DFT results

Formula  Symmetry  Theory  Electronic DOS in a window of about ±0.2 eV centered on the Fermi energy [states/eV per atom]
Ti₃MoC₄  I4/mmm, tetragonal  TASK  0.276